Computed values

* cesium vanadium trioxide in Pbcm: r2SCAN (remark: without LO-TO splitting) ω_max(Γ) 986 cm⁻¹
* CeNa6O5 in I4mm: r2SCAN mean phonon frequency ⟨ω⟩ for Na atoms 205 cm⁻¹, mean phonon frequency ⟨ω⟩ for Ce atoms 159 cm⁻¹, mean phonon frequency ⟨ω⟩ for O atoms 320 cm⁻¹
* SnPdSe3 in C2/m, free carriers (electrons): r²SCAN+SOC (remark: The undoped crystal's own electrons and holes change the coefficient by 10 μV/K or more up to 10¹⁸ per cm³ at 900 K, and the second set's often at heavier doping and lower temperature too. Those values hang on the gap, and on giving electrons and holes the same relaxation time. r2SCAN usually makes a gap too narrow. HSE06 gives these bands a gap of 1.42 eV) Seebeck coefficient at 900 K and a carrier concentration of 1e+18 cm⁻³ -471 uV/K, Seebeck coefficient at 900 K and a carrier concentration of 1e+19 cm⁻³ -413 uV/K, Seebeck coefficient at 900 K and a carrier concentration of 1e+20 cm⁻³ -231 uV/K, Seebeck coefficient at 900 K and a carrier concentration of 1e+21 cm⁻³ -108 uV/K
* Y4Te2SeS4 in C2/m, T = 600 K: r²SCAN+rVV10 lattice thermal conductivity (k_L) 1.5 W/mK, lattice contribution to thermal conductivity in the isotopically pure limit 1.5 W/mK, κ_lat (grain size 100 nm) 1.2 W/mK, lattice thermal diffusivity (D_lat) 0.94 mm²/s, heat capacity at constant volume (C_v) 1.54 MJ/(m³ K), heat-capacity-weighted anharmonic linewidth-to-frequency ratio in percent 4.2
* PtNiF6 in P-31c: r²SCAN+U and HSE06 highest polar LO phonon frequency 644 cm⁻¹
* zinc-blende magnesium monosulfide, free carriers (electrons): PBEsol on HSE06 bands drift mobility μ_d at room temperature 230 cm² V⁻¹ s⁻¹, 300 K thermoelectric weighted mobility (μ_W) 31 cm² V⁻¹ s⁻¹, diffusion coefficient D at room temperature 5.9 cm²/s, carrier momentum relaxation time τ_m at room temperature 36 fs, percent of resistivity from LA and TA phonons (rounded to the nearest 5%) 15, transport effective mass at room temperature 0.28 mₑ
* AlTi2C in R-3m: r2SCAN maximum phonon frequency 679 cm⁻¹, first moment of the normalized phonon density of states 346 cm⁻¹, Debye temp. (from avg. phonon frequency) 664 K, width of the largest phonon bandgap 169 cm⁻¹, zero-point vibrational energy (ZPVE) 64.4 meV per atom, specific heat at constant volume at 298 K 0.579 kJ/(kg K) [experimental value: AlTi2C (211 MAX phase, P63/mmc): Debye temperature 746 K (calorimetric)]
* Zn4MnO5 in P3m1: r²SCAN+U maximum phonon frequency 564 cm⁻¹, first moment of the normalized phonon density of states 313 cm⁻¹, Debye temp. (from avg. phonon frequency) 601 K, width of the largest phonon bandgap 108 cm⁻¹, zero-point vibrational energy (ZPVE) 58.3 meV per atom, specific heat at constant volume at 298 K 0.506 kJ/(kg K)